r²SCAN gives rhombohedral AcCd2BiO6 (R3) (62% unlike-species pairs, R3 ordering) a total energy with respect to the R3 configuration with 71% unlike-atom pairs of -7.222 meV per atom.
PBEsol predicts that SrLa2SnO6 (R3) (R3 order with 67% unlike pairs) (remark: doubtful: a label or description may not fit the structure that was computed) has a total energy with respect to the R3 configuration with 71% unlike-atom pairs of -8.035 meV per atom.